First-principles data

amorphous InGaZnO4, O atom (bonded to 1 In, 1 Ga and 2 Zn; 2.71 Å from the defect) at interstitial H (charge -1; as H on metal; nearest metals In at 1.7 Å, Ga at 2.4 Å, In at 2.6 Å, In at 3.1 Å and In at 3.2 Å) by DFT-r2SCAN (remark: such values missed their lab check; a learned potential made the glass; usually not the lowest form at this charge) -> ¹⁷O C_Q 1.83 MHz, electric field gradient asymmetry parameter 0.89